{"formula": "KLaBiScO6", "sg": "#216", "xc": "HSE06", "computed direct band gap [eV]": 3.94}
{"formula": "RbNaMoO4", "sg": "#143", "xc": "r2SCANh", "computed direct band gap [eV]": 5.91, "crystal density [g/cm^3]": 3.70, "decomposition energy (negative if stable) [meV/atom]": 17}